First-principles data

r2SCAN meta-GGA run on Ca6Au3N [P21/c] finished: N-site V_zz = 0.86 ×10²¹ V/m², N quadrupolar asymmetry parameter η_Q = 0.59, magnitude of e²qQ/h at the N site = 0.425 MHz, highest N NQR frequency = 0.381 MHz
r2SCAN+rVV10 run on CdInSnBr₅ [C2/c] finished: Cd-site V_zz = -4.26 ×10²¹ V/m², Cd quadrupolar asymmetry parameter η_Q = 0.09, In-site V_zz = 6.46 ×10²¹ V/m², In quadrupolar asymmetry parameter η_Q = 0.24, magnitude of e²qQ/h at the In site = 121 MHz, highest In NQR frequency = 20.0 MHz
r2SCAN+U run on Cs2CoU3O12 [R-3m] finished: Cs-site V_zz = 1.47 ×10²¹ V/m², Cs quadrupolar asymmetry parameter η_Q = 0.00, magnitude of e²qQ/h at the Cs site = 0.122 MHz, highest Cs NQR frequency = 0.026 MHz, Co-site V_zz = 13.8 ×10²¹ V/m², Co quadrupolar asymmetry parameter η_Q = 0.02
r2SCAN meta-GGA run on HfZr2Rh5 [Pbam] finished: Hf-site V_zz = 9.45 ×10²¹ V/m², Hf quadrupolar asymmetry parameter η_Q = 0.46, magnitude of e²qQ/h at the Hf site = 770 MHz, highest Hf NQR frequency = 161 MHz, Zr-site V_zz = -1.16 ×10²¹ V/m², Zr quadrupolar asymmetry parameter η_Q = 0.70
r2SCAN meta-GGA run on Ca₃Mg₄Pt₄ [Immm] finished: Mg-site V_zz = -0.62 ×10²¹ V/m², Mg quadrupolar asymmetry parameter η_Q = 0.25, magnitude of e²qQ/h at the Mg site = 2.99 MHz, highest Mg NQR frequency = 0.886 MHz
r2SCAN meta-GGA run on ScZr₂Rh₉ [P4/mmm] finished: Sc-site V_zz = 0.21 ×10²¹ V/m², Sc quadrupolar asymmetry parameter η_Q = 0.00, magnitude of e²qQ/h at the Sc site = 1.10 MHz, highest Sc NQR frequency = 0.236 MHz, Zr-site V_zz = -0.17 ×10²¹ V/m², Zr quadrupolar asymmetry parameter η_Q = 0.00
r2SCAN meta-GGA run on Zr₆Pt₇Ga₁₆ [Fm-3m] finished: Zr-site V_zz = 5.47 ×10²¹ V/m², Zr quadrupolar asymmetry parameter η_Q = 0.00, magnitude of e²qQ/h at the Zr site = 23.3 MHz, highest Zr NQR frequency = 6.99 MHz
r2SCAN meta-GGA run on Ni₉InGa₂ [P4/mmm] finished: In-site V_zz = 1.26 ×10²¹ V/m², In quadrupolar asymmetry parameter η_Q = 0.00, magnitude of e²qQ/h at the In site = 23.4 MHz, highest In NQR frequency = 3.91 MHz, Ga-site V_zz = -0.09 ×10²¹ V/m², Ga quadrupolar asymmetry parameter η_Q = 0.00